DFT results

formula  space group  theory  ΔHf [eV atom⁻¹]
triclinic ClCuF5LiSr  P1, no. 1  SevenNet-0 (machine-learned potential)  -2.38
monoclinic LiSe8  C2/m, no. 12  rVV10  -0.08